{"formula": "Pd₃Al", "sg": "Pm3̄m", "xc": "PBEsol", "cell volume per atom [Å^3/atom]": 14.3}
{"formula": "Ta2V2C3", "sg": "C2/m", "xc": "PBEsol", "cell volume per atom [Å^3/atom]": 11.1}
{"formula": "Sn₃Ge₂S₅Se₅", "sg": "Cm", "xc": "r2SCAN+D3(BJ)", "cell volume per atom [Å^3/atom]": 23.4}
{"formula": "Nb₂CN", "sg": "P6̄m2", "xc": "r2SCAN", "cell volume per atom [Å^3/atom]": 10.9}